When Cl randomly substituted for C in titanium carbide (Fm3̄m, no. 225) (2.9 per 100 lattice sites, or 6% of the C sites) is calculated with PBEsol, the d_min(Cl–Cl) is 2.90 Å, the minimum Cl–C nearest-neighbor distance is 2.98 Å, the minimum Cl–Ti nearest-neighbor distance is 2.24 Å, the d_min(C–C) is 2.98 Å, the minimum C–Ti nearest-neighbor distance is 1.98 Å and the d_min(Ti–Ti) is 2.79 Å.